Calculated properties

We ran ωB97M-V//r²SCAN+rVV10 on the reaction [C6H4N3]* + Hf(NMe2)4 → NMe2* + [C6H4N3]Hf(NMe2)3* (Hf(NMe2)4 = tetrakis(dimethylamido)hafnium) at a full inhibitor layer of benzotriazole (bound by benzotriazole + OH* → C6H4N3* + H2O; 4.2 per nm²), less one molecule per cell, on OH-terminated amorphous HfO2 (6.7 OH nm⁻²) (1.19 nm² cell) (remark: not checked against measurements; in the adsorbed product the ligand only bridges to the surface; one patch of a glass that a learned potential made) and found that its ΔE_rxn (separated reactants → adsorbed products) is -1.34 eV.